Crystal & Space group & Case & Functional & Remark & Result \\
\hline
coherent epitaxial Mo layer on clean c-TaN(100) & - & - & PBEsol & the same calculation in r2SCAN+rVV10 missed its lab check on wetting; a layer relaxed to another structure in this method; a soft, vacancy-free slab, unlike the real crystal & formation energy per atom of monolayer 3 relative to the unstrained bulk metal 0.06 eV \\
monoclinic hafnium dioxide & P2₁/c, #14 & magnesium-titanium pair (Mg_Hf–Ti_Hf), net magnetization 1 μB (q = -1), 0 μB (q = -2) & HISS & one charge is never the lowest (negative U); the carrier changes its orbital on the way; such barriers missed their lab check, and real ones can be far lower & classical barrier to electron trapping by the defect in charge state -1, from configuration-coordinate curves 2.14 eV; non-radiative electron-capture barrier by Marcus theory, starting from charge state -1 1.95 eV \\